Simulation summary

crystal  space group  system  theory  volume [Å³ per atom]
rhombohedral ScSbSe2Te  R3m  -  PBE+D3(BJ)  26
hexagonal Rb3Sb  P63/mmc  +1.2% biaxial strain in the (0001) plane  CHGNet 0.3.0 (machine-learned potential)  51
cubic FeCoNi2  F-43m  -  EAM (force field)  11
rhombohedral In2NP  R3m  -  WC  21